orthorhombic BaSi$_2$(100) surface, terminated by Ba over Si, Ba and 3 Si, from the bulk band edges | r²SCAN | ionization potential: 3.44 eV
CaAgSb(11$\bar{2}$0) surface (P6$_3$mc, no. 186), terminated by CaAgSb over CaAgSb, from the bulk band edges | HSE06 | ionization potential: 3.64 eV
scheelite GdNbO$_4$(001) surface, terminated by 2 O over GdNb, from the bulk band edges | HSE06 | ionization potential: 8.38 eV
C$_{11}$H$_{18}$CdO$_{10}$(101) surface (P$\bar{1}$, no. 2), terminated by H (out of CdC$_{11}$H$_5$O$_5$) over a half layer of H, O, 2 H, 2 H, a half layer of H, 2 O, CdC$_{11}$H$_4$O$_5$ (out of CdC$_{11}$H$_5$O$_5$) and 3 H, from the bulk band edges | HSE06 | ionization potential: 5.91 eV
KLuS$_2$(0001) surface (R$\bar{3}$m, no. 166), terminated by a half layer of K over S, from the bulk band edges | HSE06 (remark: The ionisation energy lies outside the usual range, so it may be wrong) | ionization potential: 2.17 eV
CaVO$_2$(10$\bar{1}$4) surface (R$\bar{3}$m, no. 166), terminated by CaVO$_2$ over CaVO$_2$, from the bulk band edges | HSE06 | ionization potential: 2.35 eV
Tl3VSe4 (I-43m), (110) surface, ending in half a plane of Tl over Se, from the bulk band edges | r2SCAN+rVV10 | ionization potential: 5.38 eV
Ni₂W(CN)₈ (211) (I4/mcm), C-terminated, with N, C and C beneath, from the bulk band edges | r²SCAN | ionization potential: 5.96 eV